orthorhombic BiCuSF2 (100) in Cmcm (t_film = 3.8 Å) was studied in HSEsol (remark: doubtful: it includes the strain energy of another functional's geometry), where its E_surf equals 0.2 J m-2.
Within LAK, Ba substituting for La in LaPdP in P63/mmc (1 in 8) (remark: doubtful) is found to have a mean density of states in a window of roughly ±0.4 eV centred on EF of 0.167 states/eV per atom.
O-site F (2-fold site) in α-sodium trioxovanadate(V) (site fraction 1/24) was studied in PBEsol+DMFT, where its largest screened d-shell local moment in the paramagnetic phase equals 0.986 Bohr magnetons and its maximum instantaneous local moment of a d shell equals 1.621 Bohr magnetons.
Within SCAN, monoclinic AlKSeS in C2 is found to have a me* of 0.31 mₑ.
trigonal platinum monoboride (10-10) in P-3m1 (t_film = 15.9 Å) was studied in DFT (r2SCAN) (remark: doubtful), where its WF equals 5.5 eV.
Within DFT-PBEsol, trigonal Fe2NbBa3O9 in P-3m1 is found to have a lattice constant a of 5.596 angstrom and a lattice parameter c of 6.869 angstrom.
Within MACE-MPA-0 (machine-learned potential), a neutral Ge vacancy (next to 8 Ge, 2 Nb, 1 Si and 3 Ti) in monoclinic NbTi3Ge5Si3 in P2 (36-atom cell, chemical potentials of the pure elements) is found to have a formation enthalpy of 1.4 eV.
Within MS1, a neutral H vacancy (site 2 of 2) in tetragonal magnesium cobalt hydride in P4/nmm (cell size N_atoms = 32) is found to have a net spin magnetisation per cell of 1 Bohr magnetons and a maximum atom-resolved spin moment of 0.623 Bohr magnetons.
Within WC, Rb2PBr5 in I4mm is found to have a me* of 0.65 mₑ.
A neutral Se vacancy (site 2 of 3) in tetragonal Cd7Se5Te2 in I-4m2 (cell size N_atoms = 28) was studied in r2SCAN+rVV10 (remark: doubtful: the cell's symmetry or starting geometry may have kept it from a lower structure), where its calculated largest gap near EF equals 0.936 eV and its calculated E_gap (HOMO-LUMO) equals 0.936 eV.
Neutral Sc on the Zn site in cubic ZnSc3O in Pm-3m (40-atom cell, chemical potentials of the pure elements) was studied in MACE-MPA-0 (machine-learned potential), where its formation enthalpy equals 2.0 eV.
Within hybrid DFT (HSE06), K2ThSnSe4 in P2/m is found to have a calculated largest gap near EF of 1.766 eV and a calculated E_gap (HOMO-LUMO) of 1.766 eV.
Within rev-vdW-DF2, rhombohedral TaZrHfSe6 in R3 is found to have a heat of formation of -1.1 eV atom⁻¹.
Within DFT (r2SCAN), Ta-site Nb (site 2 of 2) in hexagonal Zn3Ta in P63/mmc (site fraction 1/12) is found to have a lattice constant a of 5.510 angstrom, a lattice parameter c of 8.932 angstrom, a mean distance between the dopant and its 12 nearest neighbours of 2.751 angstrom and a relative change in volume per atom of 0.085 %.
Within r2SCAN+rVV10, tetragonal GaNi2Sc3 in P4/mmm is found to have a heat of formation of -0.6 eV atom⁻¹.
A (001) film of NdTe (about 10 Å thick, with La for the outermost Nd) was studied in DFT (r2SCAN), where its mean density of states in a window of roughly ±0.2 eV centred on EF equals 0.998 states/eV per atom, its degree of spin polarisation around EF equals 61.66 % and its maximum atom-resolved spin moment equals 3.143 Bohr magnetons.